Simulation summary

* clean GaAs(110), surface Ga atom (bonded to 3 As, and to O of the adsorbate; 0.5 Å below the adsorbate-free surface's top heavy atom; one of 2 alike) beside intact adsorbed O2, coverage 0.74 × 10¹⁴ cm⁻²: HSE06 ΔSCF on r2SCAN+rVV10 geometries (remark: its lab check passed, but had no case like this; a bond of the surface opens) core-level Ga 2p3/2 binding-energy shift (relative to the substrate's own line) 0.28 eV
* adsorbate-free β-Ga2O3(010), surface Ga atom (bonded to 3 O, and to N of the adsorbate; 0.1 Å below the adsorbate-free surface's top heavy atom) beside intact adsorbed aniline, coverage 0.73 × 10¹⁴ cm⁻²: HSE06 ΔSCF on r2SCAN+rVV10 geometries (remark: its lab check passed, but had no case like this; the surface is metastable, as it has a lower form) core-level Ga 2p3/2 binding-energy shift (relative to the substrate's own line) -0.16 eV
* amorphous InGaZnO4 with 6.9 OH groups/nm², surface Ga atom (bonded to 3 O, and to N of the adsorbate; 1.5 Å below the adsorbate-free surface's top heavy atom) beside the adsorbed product of the step O-SnMe(NMe2)2* + H2O → O-SnMe(NMe2)(OH)* + HNMe2 (earlier: SnMe(NMe2)3 binds at O-H and loses NMe2 as HNMe2), coverage 0.86 × 10¹⁴ cm⁻²: r2SCAN ΔSCF on r2SCAN+rVV10 geometries (remark: its lab check passed, but had no case like this; one small patch, and a learned potential made the glass; the surface is metastable, as it has a lower form; the product may have lower forms) core-level Ga 2p3/2 binding-energy shift (relative to the substrate's own line) 0.57 eV, initial-state part of the Ga 2p3/2 shift (relative to the substrate's own line) 0.41 eV, final-state (screening) part of the Ga 2p3/2 shift (relative to the substrate's own line) 0.16 eV
* clean GaN(10-10), Ga atom (bonded to 3 C, and to N of the surface) of intact adsorbed GaMe3, coverage 1.01 × 10¹⁴ cm⁻²: PBEsol ΔSCF on r2SCAN+rVV10 geometries (remark: not checked against measurements; at best metastable, as a reacted form is lower) core-level Ga 2p3/2 binding-energy shift (relative to Ga bonded to 3 C in gaseous GaMe3) -2.26 eV
* bare W(110), Ga atom (bonded to 3 C, and to 3 W of the surface) of intact adsorbed GaMe3, coverage 0.88 per nm²: r2SCAN ΔSCF on r2SCAN+rVV10 geometries (remark: not checked against measurements; at best metastable, as a reacted form is lower) core-level Ga 2p3/2 binding-energy shift (relative to Ga bonded to 3 C in gaseous GaMe3, after adding the adsorbate-free surface's work function) -2.11 eV, initial-state part of the Ga 2p3/2 shift (relative to Ga bonded to 3 C in gaseous GaMe3, after adding the adsorbate-free surface's work function) 0.97 eV, final-state (screening) part of the Ga 2p3/2 shift (relative to Ga bonded to 3 C in gaseous GaMe3, after adding the adsorbate-free surface's work function) -3.08 eV
* bare Ge(100), with buckled dimers (p(2×2)), Ga atom (bonded to 3 C, and to Ge of the surface) of intact adsorbed GaMe3, coverage 0.78 per nm²: r2SCAN ΔSCF on r2SCAN+rVV10 geometries (remark: not checked against measurements; at best metastable, as a reacted form is lower) core-level Ga 2p3/2 binding-energy shift (relative to Ga bonded to 3 C in gaseous GaMe3) -2.96 eV, initial-state part of the Ga 2p3/2 shift (relative to Ga bonded to 3 C in gaseous GaMe3) -0.72 eV, final-state (screening) part of the Ga 2p3/2 shift (relative to Ga bonded to 3 C in gaseous GaMe3) -2.24 eV